## C₈H₁₄CaN₄O₈S₂ (space group P-1)
r2SCAN+rVV10 results
mean electron effective mass: 5.60 m_e

## KGaTe₃ (potassium gallium telluride) (space group P1)
r2SCAN+rVV10 results
mean electron effective mass: 1.80 m_e